* Ti2Cr (space group I4/mmm), (101) surface, 11.6 Å film: GGA-PBEsol specific surface energy 2.54 J/m^2
* intermetallic CeRuSn (space group No. 12): HSE06 hybrid DFT (remark: doubtful: it includes the strain energy of another functional's geometry) enthalpy of formation -0.85 eV atom⁻¹